ZnInGaO4 (R3m), Ce on Zn's site, ordered model, charge +2, no free-carrier scattering, 1e20 defects/cm³ by HSE06 (partly with r2SCAN force constants) + T-matrix and Boltzmann transport (remark: the same calculation in r2SCAN missed its lab check on dopants that give free carriers; the defect's scattering is probably a little low; the real, disordered material conducts heat much less well) → average inverse phonon lifetime due to defects at 0.5 THz 0.18 ns⁻¹, average inverse phonon lifetime due to defects at 1 THz 3.8 ns⁻¹, average inverse phonon lifetime due to defects at 1.5 THz 62 ns⁻¹, average inverse phonon lifetime due to defects at 2 THz 210 ns⁻¹, average inverse phonon lifetime due to defects at 3 THz 82 ns⁻¹, average inverse phonon lifetime due to defects at 4 THz 69 ns⁻¹
Ni(CH2CHCH2)2* on Ni/Si-terminated NiSi(111) precovered with 1.7 CH2CHCH2/nm², A = 1.16 nm² by rev-vdW-DF2 (remark: this method missed its lab check on clean surfaces; the layer rearranges into a higher form than its reference, and a lower one may exist) → E_ad (negative = bound) -2.14 eV
Sb-substituted InGaZnO4 (R3m, 25% of the Zn sublattice, 3.1×10²¹ cm⁻³), crystal with Ga and Zn in separate layers, neutral periodic doping, lattice not relaxed after doping (undoped r2SCAN), site symmetry 1, without SOC by r2SCAN (remark: not checked against measurements; the host is distorted throughout the cell; another form is close in energy, and other methods may prefer it; the valence band edge is ill-defined) → doping-induced shift of the lowest sublevel of the split valence band edge -0.875 eV, weight of the lowest split VBM level in the spectral function 9 %, doping-induced shift of the second-lowest VBM-derived level -0.483 eV, spectral weight of the second-lowest sublevel of the split valence band edge 13 %, change on doping of the energy of the third-lowest level split off the valence band edge -0.133 eV, share of spectral weight in the third-lowest sublevel of the split VBM 12 %
bare Pd(111) following chlorine adsorption, 15.3 × 10¹⁴ cm⁻² Cl added, cell area 0.79 nm² by r2SCAN+rVV10 (remark: a rebuilt layer, which a real surface needn't reach; from a provisional projection; its electronic state is in doubt; r2SCAN+rVV10's magnetism here may be an artefact) → average Cl-Pd ICOHP for added Cl bonded to 2 Pd (at least one of them more than 0.6 Å above the Cl) -2.15 eV, average Cl-Pd bond order (ICOBI) for added Cl bonded to 2 Pd (at least one of them more than 0.6 Å above the Cl) 0.33
interstitial H in amorphous In-Sc oxide (In:Sc = 5:1), Fermi level at the conduction band minimum, against ½H2 by r2SCAN (remark: a learned potential made the glass; not checked against measurements; some of its traps are shallow in r2SCAN, and may ionise in a larger cell) → formation energy spread (1σ) over sites at charge -1 0.45 eV
single H2 molecule on ideal (defect-free) free-standing 1H-MoS2 monolayer, chemisorbed in dissociated form by HSE06-D3(BJ) on r2SCAN+rVV10 geometries (remark: one such state, which may not be the lowest) → calculated electronic bandgap at the Gamma point (periodic sheet, 81 atoms) 1.19 eV
Si substituted for Cu at the metastable coincidence heterointerface between Al-terminated (001)-oriented θ-CuAl2 and N-terminated (0001)-oriented WC-prototype TaN, Γ = 1/1.08 atoms/nm², 3:15 interface supercell, twisted by 15°, TaN lattice strained 0.1% and -3.7% by r2SCAN (remark: not checked against measurements; an idealized interface, with no sites tried inside the TaN; the clean interface may be only metastable; a lower structure may exist) → segregation energy at the most stable site, relative to a substitutional site in bulk CuAl2 (negative = favorable segregation) -0.48 eV
monoclinic HfO2 (P21/c), Se on O's site, charge -1, spin 1/2, on the O site with 3 Hf at a mean 2.08 Å, about C1 symmetry, nucleus: O with 4 Hf at 2.13 to 2.27 Å, 2.13 Å from the atom with the most spin by PBEsol on HSE06 geometries → ¹⁷O isotropic hyperfine coupling constant 1.93 MHz, axial component of the ¹⁷O hyperfine tensor, (A∥ − A_iso)/2 -5.43 MHz, oxygen-17 quadrupole coupling constant (QCC) -0.31 MHz, integrated spin magnetization in the atom's Voronoi volume 0.068 electrons